DFT results

Q: What does HSE06 on r2SCAN+rVV10 geometries give for a free-standing slab model of the anatase (I41/amd) TiO2 (001) surface containing 8 cation layers (pristine surface) (remark: not checked against measurements; these methods wrongly put other TiO2 phases below rutile)?
A: The energy with the rutile-structured bulk (P42/mnm) taken as zero is 151.9 meV per cation and the bulk energy difference ΔE (parent crystal minus P42/mnm rutile) is -91.7 meV per cation.